reaction Ru(CH3)Cp(CO)* → RuCp(CO)* + CH3* on Ru(0001); rev-vdW-DF2; Ru-C distance in the transition state (breaking bond): 2.56 Å; magnitude of the transition state's imaginary frequency (rigid slab): 119 cm-1; net Bader charge on the adsorbate in the transition state: -0.32 e; zero-point correction to the forward barrier: -0.04 eV